First-principles data

Compound	Symmetry	Functional	Total magnetic moment per atom [μ_B/atom]
TlPSe2S	Immm	r²SCAN+rVV10	0.00
Pb2(CN2)S	R-3m	r²SCAN+rVV10	0.00
RaB2S4	I4	r²SCAN+rVV10	0.00
orthorhombic Li-Pt-Cu compound LiPt2Cu	Imma	DFT (r2SCAN)	0.00
rhombohedral Nb3Ir3As4 (niobium iridium arsenide)	R3m	DFT (r2SCAN)	0.00
monoclinic RbTl3Cr2O8 (rubidium thallium chromium oxide)	P2_1/m	r²SCAN+rVV10	0.00
hexagonal KSr2Cu2Cl2 (potassium strontium copper chloride)	P-6m2	DFT (r2SCAN)	0.00
Pb2As	P-3m1	r²SCAN+rVV10	0.00
tetragonal strontium tungstate (SrWO4)	P4/nbm	DFT (r2SCAN)	0.00
orthorhombic Li-Ga compound LiGa2	Imma	DFT-PBEsol	0.00
orthorhombic Th2BeAlSi2 (thorium beryllium aluminum silicide)	Imm2	DFT (r2SCAN)	0.00
Na2LiAlF6	R-3	DFT (r2SCAN)	0.00